compound & space group & case & method & remark & result & expt. \\
\hline
HfO$_{3}$Sr & Cmcm & Lu$_{\mathrm{Sr}}$ (8-fold site), 1 out of 8 & r²SCAN+D3(BJ)-ATM & - & theoretical max. energy gap near E$_{F}$ 4.672 eV; theoretical E$_{gap}$ (HOMO-LUMO) 0.000 eV & undoped HfO3Sr (cubic perovskite, Pm-3m): band gap = 6.1 eV \\
AuCu$_{4}$ & Immm & - & PET-OMat-S (machine-learned potential) & - & average volume per atom 13 Å^3/atom & - \\
La$_{4}$Mg$_{4}$N$_{4}$OS$_{3}$ & Cm & - & PBEsol & doubtful: the cell and its end members may not have kept one structure & alloy formation enthalpy from the Pmc21 parent compounds MgLaNO and MgLaNS 72.31 meV atom⁻¹ & - \\
PSb$_{2}$Y$_{3}$(001) surface & I4/mmm & d$_{slab}$ = 8.9 Å & r²SCAN+SOC & - & DOS near E$_{F}$ (about ±0.2 eV) 0.106 states/eV per atom & - \\
AgAlO$_{8}$SSe & Cm & - & LDA & doubtful & directional harmonic mean hole mass ⟨1/m$_{h}$*⟩⁻¹ 3.738 m_e & - \\
Al$_{2}$AsB$_{3}$P$_{4}$(11-20) surface & R3m & d$_{slab}$ = 5.2 Å & PBEsol & - & work function 5.0 eV & - \\
BaGaAlS4 & P4/nbm & neutral Ga interstitial, 28-atom cell & r2SCAN & - & theoretical max. energy gap near E$_{F}$ 2.623 eV; theoretical E$_{gap}$ (HOMO-LUMO) 0.051 eV & - \\
CaGeO$_{3}$(001) surface & C2/c & d$_{slab}$ = 5.4 Å & PBEsol & - & electron affinity 2.9 eV & - \\
CN & Pnnm & Co substituting for C, 1 in 16 & PBEsol & - & total spin magnetic moment of the cell 1 μ_B; largest local spin magnetic moment μ$_{spin}$ 0.541 μ_B & - \\
Al$_{8}$Mn$_{4}$Sc & I4/mmm & neutral Al$_{\mathrm{Mn}}$, 26 atoms/cell & HISS & - & DOS near E$_{F}$ (about ±0.4 eV) 0.238 states/eV per atom & - \\
γ-O$_{3}$W & - & Al$_{\mathrm{W}}$ (site 2 of 2), 1 out of 8 & PBEsol & doubtful & largest local spin magnetic moment μ$_{spin}$ 0.772 μ_B & - \\
Ba5O4 & I4/m & (101) surface, 9.3 Å film & HSE06 & - & work function 2.4 eV & - \\